crystal & symmetry & functional & result \\
\hline
La2Au intermetallic & Pnma, orthorhombic & r²SCAN & stiffness coefficient c44 18.8 GPa; stiffness coefficient c55 11.3 GPa; stiffness coefficient c66 21.6 GPa \\
LiInUCl6 (lithium indium uranium chloride) & P-31c, trigonal & r2SCAN+U & nearest-neighbour Li–Cl distance 2.60 Å; nearest-neighbour U–Cl distance 2.64 Å; nearest-neighbour In–Cl distance 3.18 Å \\
Y3PtAg2 intermetallic & P-3m1, trigonal & r²SCAN & reflectance at 450 nm 27 %; reflectance at 550 nm 44 %; reflectance at 633 nm 51 %; reflectance at 650 nm 55 % \\
IrPtGe2 (iridium platinum germanide) & P2_1/m, monoclinic & r²SCAN & C_abs/V of a small sphere in water (400–700 nm) 9.8 μm²/μm³; C_abs/V of a small sphere in water (700–1350 nm) 3.6 μm²/μm³ \\